Computed values

According to PBE, a neutral Li vacancy defect (next to 5 Li and 4 N) in Li₁₆Nb₂N₈O (No. 148) (27-atom supercell, referenced to the pure elements) has an energy of formation of 2.62 eV.